At the HSE06@PBE level, the (11-20) surface of CaFCl (P63/mmc) (5.9 Å film) shows an EA of 1.55 eV.

According to revTPSS, a sheet of 2H-WTe2 (P63/mmc) (1 layer) has an effective mass of electrons of 0.32 m₀.

At the PBE+D3(BJ) level, the neutral Bi vacancy (site 1 of 2) in Bi3AgNa2S6 (P-1) (24-atom supercell, referenced to the pure elements) (remark: doubtful: it includes the strain energy of another functional's geometry) shows an E_f of 3.40 eV.

According to CHGNet 0.3.0 (machine-learned potential), a (100)-oriented α-CsHF2 surface (I4/mcm) (12.2-Å-thick slab) has an E_surf of 0.14 J/m2.

According to r²SCAN, a (010)-oriented GaIn2As2Sb surface (Imm2) (6.4-Å-thick slab) has a mean distance to the closest neighbouring atom of 2.569 angstrom, a vertical distance between the film's topmost and bottommost nuclei of 4.595 angstrom and a smallest interatomic separation of 2.496 angstrom.

At the PBE+D3 level, the (110) surface of stishovite (SiO2) (P42/mnm) (6.0 Å film) shows an EA of 4.14 eV. When SiO2 (phase not stated) is measured, the electron affinity is 0.9 eV.

At the PBE level, a (110)-oriented Ni4MoTi surface (C2/m) (7.5-Å-thick slab) shows an E_vac − EF of 3.94 eV.

According to LDA, a (11-20) film of Ga2AlAs3 (about 8 Å thick ({110} on the underlying cubic axes), with N for the outermost As) has an E_vac − EF of 4.97 eV.

According to revPBE, ordered Al0.75Ga0.25P (P-43m) has a formation energy from the elements of -0.58 eV/atom.

According to PBE+D3(BJ), the (100) surface of LaAgOS (P4/nmm) (4.0 Å film) has an EA of 3.34 eV.

At the PBE0@PBE level, a (010)-oriented AlGa2P2As surface (Imm2) (7.8-Å-thick slab) shows an ionization potential (IP) of 6.12 eV.

At the r²SCAN level, the neutral Ti vacancy (site 1 of 3) in Ti7WN8 (P-3m1) (32-atom supercell) shows a mean outward displacement of first-shell atoms from the defect site of 0.081 angstrom and a largest displacement of a host atom of 0.240 angstrom.